{"formula": "AlN(10-10), with one NH2 on each top Al and one H on each top N", "case": "band of the antisymmetric N-H stretch of NH2 bonded to Hf (2 modes per cell) at the reacting site before the step N-H* + N-Hf(NH2)3* → (N)2Hf(NH2)2* + NH3 (earlier: HfCl4 binds at N-H and loses Cl as HCl, then NH3 replaces the grafted group's Cl with NH2, releasing HCl (three times)), 0.9 nm² cell", "xc": "r²SCAN+rVV10", "average interatomic distance in the bonds that stretch [Å]": 1.013, "interatomic force constant along the bond axis, from the Cartesian Hessian [eV/Å²]": 41.5}